DFT results

Calculations on monoclinic Bi3Mn2SbS8 (Cm) with r²SCAN+rVV10 yield a shear modulus G of 16 GPa and a modulus of elasticity in tension of 42 GPa.